Computed values

GGA-PBE gives Ta₄Ge₃ (space group C2/m, No. 12) a ρ of 12.45 g/cm^3, an avg. NN distance rNN of 2.618 Å, a cell parameter a of 12.81 Å, a length of lattice vector b of 3.709 Å, a cell length c of 5.535 Å and a conventional unit cell angle β of 107.2 °. GGA-PBEsol predicts that Al₂AgCo (space group P3m1, No. 156) has a ρ of 6.344 g/cm^3, an avg. NN distance rNN of 2.581 Å, a cell parameter a of 2.806 Å, a cell length c of 25.43 Å and an average Ag-site bond length (12 nearest neighbors) of 2.805 Å. r²SCAN gives defect chalcopyrite mercury thiogallate (space group I4̄, No. 82) a ρ of 4.857 g/cm^3, an avg. NN distance rNN of 2.327 Å, a cell parameter a of 5.586 Å, a cell length c of 10.26 Å and an average S-site bond length (3 nearest neighbors) of 2.379 Å. When it is measured, the density is 4.95 g/cm³ (direct experimental density, not x-ray) and a = 5.52 Å (chalcopyrite type, XRD). rev-vdW-DF2 predicts that Mo₄Se₃Te₅ (space group P3m1, No. 156) has a ρ of 7.444 g/cm^3, an avg. NN distance rNN of 2.641 Å, a cell parameter a of 3.447 Å and an average Mo-site bond length (6 nearest neighbors) of 2.662 Å. GGA-PBE predicts that NiCrO₂ (space group P3m1, No. 156) has a ρ of 6.025 g/cm^3, an avg. NN distance rNN of 2.059 Å, a cell parameter a of 3.034 Å, a cell length c of 14.80 Å and an average Cr-site bond length (6 nearest neighbors) of 2.077 Å. r²SCAN predicts that cubic yttria (space group Ia3̄, No. 206) (-1.2% biaxial strain in the (001) plane) has a ρ of 5.083 g/cm^3, an avg. NN distance rNN of 2.240 Å, a minimum first-shell coordination distance d_min of Y of 2.234 Å, a distance from Y to its farthest first-shell neighbor of 2.334 Å and an out-of-plane strain ε⊥ for the (001) orientation of 1.196 %. In experiments on unstrained Y2O3 (Ia-3), the density is 5.033 g/cm³ (theoretical (fully dense) density). GGA-PBE gives PbSi4C5 (space group R3m) a ρ of 5.273 g/cm^3, an avg. NN distance rNN of 1.914 Å, a cell parameter a of 3.218 Å, a cell length c of 40.00 Å and an average Pb-site bond length (4 nearest neighbors) of 2.185 Å. GGA-PBEsol gives NaCl-type lithium hydride a ρ of 0.838 g/cm^3, an avg. NN distance rNN of 1.990 Å, a cell parameter a of 3.979 Å and an average Li-site bond length (6 nearest neighbors) of 1.990 Å. As measured, LiH (Fm-3m) has a density of 0.8 g/cm³ (rock-salt) and a = 4.083 Å (fcc). rev-vdW-DF2 gives CoVN2Cl2 (space group P-6m2) a ρ of 3.811 g/cm^3, an avg. NN distance rNN of 2.033 Å, a cell parameter a of 3.176 Å, a cell length c of 10.42 Å and an average Co-site bond length (6 nearest neighbors) of 2.394 Å. r²SCAN predicts that tin carbide (space group P3m1, No. 156) has a ρ of 6.753 g/cm^3, an avg. NN distance rNN of 2.185 Å, a cell parameter a of 3.568 Å, a cell length c of 14.58 Å and a shortest interatomic distance involving Sn of 2.184 Å. PBE+D3(BJ) predicts that Bi2S3 (space group R-3m) has a ρ of 6.705 g/cm^3, an avg. NN distance rNN of 2.778 Å, a cell parameter a of 4.013 Å, a cell length c of 27.39 Å and a S-site bond distance averaged over the first neighbor shell of 2.848 Å. Experiment gives Bi2S3 (bismuthinite, Pnma) a density of 6.8 g/cm³. r²SCAN predicts that In₂Zr₃Ba₃C₂ (space group P4̄m2, No. 115) has a ρ of 6.001 g/cm^3, an avg. NN distance rNN of 2.651 Å, a cell parameter a of 4.924 Å, a cell length c of 10.72 Å and an average Ba-site bond length (2 nearest neighbors) of 2.786 Å. GGA-PBEsol predicts that VLi₂Se₂ (space group P4̄m2, No. 115) (spins alternating (100) planes) has a ρ of 3.646 g/cm^3 and an avg. NN distance rNN of 2.505 Å. r²SCAN gives PtNi₄Ge (space group P6̄m2, No. 187) a ρ of 11.53 g/cm^3, an avg. NN distance rNN of 2.401 Å, a cell parameter a of 4.087 Å, a cell length c of 5.004 Å and a Ni-site bond distance averaged over the first neighbor shell of 2.606 Å. GGA-PBEsol gives Zn₃Mg₄O₇ (space group R3̄m, No. 166) (R-3m order with 14% unlike pairs) a ρ of 5.051 g/cm^3, an avg. NN distance rNN of 2.114 Å, a cell parameter a of 2.997 Å and a cell length c of 51.38 Å. GGA-PBEsol gives YSc2BN4 (space group I-4m2) a ρ of 4.538 g/cm^3, an avg. NN distance rNN of 1.904 Å, a cell parameter a of 4.644 Å, a cell length c of 8.336 Å and an average B-site bond length (6 nearest neighbors) of 2.074 Å. GGA-PBE predicts that ZnCuO₂ (space group R3m, No. 160) has a ρ of 5.572 g/cm^3 and an avg. NN distance rNN of 1.963 Å. GGA-PBEsol gives Ge₂BiSb₃Se₈ (space group Pm, No. 6) a ρ of 6.092 g/cm^3, an avg. NN distance rNN of 2.627 Å, a cell parameter a of 6.286 Å, a length of lattice vector b of 3.731 Å, a cell length c of 15.71 Å and a conventional unit cell angle β of 92.06 °. GGA-PBE gives Zn3Bi2 (space group Pn-3m) a ρ of 7.145 g/cm^3, an avg. NN distance rNN of 2.851 Å, a cell parameter a of 6.584 Å and an average Zn-site bond length (4 nearest neighbors) of 2.851 Å. GGA-PBE predicts that FePtCo (space group I4mm, No. 107) has a ρ of 13.19 g/cm^3, an avg. NN distance rNN of 2.510 Å, a cell parameter a of 2.766 Å and an average Fe-site bond length (12 nearest neighbors) of 2.625 Å. GGA-PBE predicts that TiBiO₃ (space group R3m, No. 160) has a ρ of 7.819 g/cm^3, an avg. NN distance rNN of 2.045 Å, a cell parameter a of 5.663 Å, a cell length c of 6.994 Å and an average Ti-site bond length (6 nearest neighbors) of 2.014 Å. GGA-PBE predicts that CuGa2O4 (space group Fd-3m) (remark: not the ground state) has a ρ of 5.888 g/cm^3, an avg. NN distance rNN of 2.004 Å, a cell parameter a of 8.445 Å and an average Cu-site bond length (4 nearest neighbors) of 1.998 Å. Measurements on it find a density of 6.17 g/cm³ (spinel, X-ray density) and a = 8.31 Å (spinel). GGA-PBEsol gives InFe₂Tm (space group Fm3̄m, No. 225) a ρ of 10.10 g/cm^3, an avg. NN distance rNN of 2.764 Å, a cell parameter a of 6.383 Å and an average Fe-site bond length (8 nearest neighbors) of 2.764 Å. GGA-PBE predicts that VTaS₅ (space group Pm, No. 6) has a ρ of 4.191 g/cm^3, an avg. NN distance rNN of 2.325 Å, a cell parameter a of 4.632 Å, a length of lattice vector b of 4.434 Å, a cell length c of 7.608 Å and a conventional unit cell angle β of 96.00 °. GGA-PBE gives SiC₇ (space group P4̄3m, No. 215) (-1% biaxial strain in the (001) plane) a ρ of 3.418 g/cm^3, an avg. NN distance rNN of 1.625 Å, a minimum first-shell coordination distance d_min of Si of 1.756 Å, a distance from Si to its farthest first-shell neighbor of 1.756 Å and an out-of-plane strain ε⊥ for the (001) orientation of 0.414 %. GGA-PBEsol predicts that Cr₂Hg₄As₃I₃ (space group Pm, No. 6) (spins alternating (010) planes) has a ρ of 7.185 g/cm^3 and an avg. NN distance rNN of 2.578 Å. r²SCAN predicts that Cr3NiBi4 (space group P-3m1) has a ρ of 9.636 g/cm^3, an avg. NN distance rNN of 2.807 Å, a cell parameter a of 4.212 Å, a cell length c of 11.79 Å and an average Bi-site bond length (6 nearest neighbors) of 2.845 Å. GGA-PBEsol predicts that W₂Ti₂CN (space group I4̄m2, No. 119) has a ρ of 10.97 g/cm^3, an avg. NN distance rNN of 2.031 Å, a cell parameter a of 4.205 Å, a cell length c of 8.381 Å and an average W-site bond length (3 nearest neighbors) of 2.070 Å. GGA-PBE predicts that zinc-blende gallium arsenide (+1% uniaxial strain along [110]) has a ρ of 4.980 g/cm^3, an avg. NN distance rNN of 2.498 Å, a minimum first-shell coordination distance d_min of As of 2.498 Å, a distance from As to its farthest first-shell neighbor of 2.506 Å and an average lateral strain of -0.226 %. In the lab, unstrained GaAs (cubic, F-43m) shows a density of 5.31 g/cm³ (298 K). GGA-PBE predicts that nickel(II) oxide (space group P4₂/mnm, No. 136) has a ρ of 5.201 g/cm^3, an avg. NN distance rNN of 1.919 Å, a cell parameter a of 5.551 Å, a cell length c of 3.096 Å and an average Ni-site bond length (4 nearest neighbors) of 1.946 Å. Measurements on NiO (NaCl type, Fm-3m) find a density of 6793 kg/m³. GGA-PBEsol predicts that rock-salt niobium nitride has a ρ of 8.460 g/cm^3, an avg. NN distance rNN of 2.189 Å, a cell parameter a of 4.378 Å and an average Nb-site bond length (6 nearest neighbors) of 2.189 Å. When it is measured, the density is 8.47 g/cm³ (fcc) and a = 4.42 Å (rock salt). GGA-PBE predicts that Ge₅SnN₈ (space group Pm, No. 6) has a ρ of 5.222 g/cm^3, an avg. NN distance rNN of 1.873 Å, a cell parameter a of 8.215 Å, a length of lattice vector b of 3.176 Å, a cell length c of 8.298 Å and a conventional unit cell angle β of 119.3 °.